Simulation summary

## SnZrPb₂O₆ [#87], 8 GPa
DFT (PBEsol) results
lattice parameter a: 5.651 Å
unit-cell edge length c: 8.206 Å
ρ: 9.128 g/cm^3
average nearest-neighbor distance: 2.147 Å
shortest O–X distance (X in the first shell): 2.033 Å
distance from oxygen to the furthest atom in its first coordination sphere: 2.060 Å

## MgHg2CoO4 [Cm]
DFT (r2SCAN) results
magnetic moment per atom: 0.0 Bohr magnetons per atom

## LiZn3SbO6 [R-3c]
SevenNet-l3i5 (machine-learned potential) results
ΔEf: -1.4 eV per atom

## 6H-SiC [P63mc], +1.5% biaxial strain in the (0001) plane, other dimensions held
DFT (PBE) results
electron effective mass m*: 0.42 mₑ
experiment: unstrained SiC (6H, P63mc): electron mass = 0.69 m_e

## Al₂InAs₃ [#156]
DFT (PBEsol) results
average volume per atom: 25 A^3/atom

## Sn₂Si₄C₅Ge [#156], biaxial ε∥ = +1.2%, (101̄0) plane
SevenNet-0 (machine-learned potential) results
average volume per atom: 14 A^3/atom

## Pb₂CdMgO₄ [#6]
DFT (PBE) results
average volume per atom: 20 A^3/atom

## Ni₃Co₂Tb [#65]
DFT (PBEsol) results
magnetic moment per atom: 1.6 Bohr magnetons per atom